Calculated properties

We ran r2SCAN+rVV10 on Mg_1 on Cu(100) and found that its nearest-neighbor Cu distance at the lowest-energy site is 2.61 Å, its height above the topmost atom of the clean surface at the most stable adsorption site is 1.93 Å, its net atomic charge from Bader analysis at the most stable site is 1.09 e and its Hirshfeld spin moment (absolute value) of the adsorbed atom at its global-minimum adsorption site is 0.00 μB.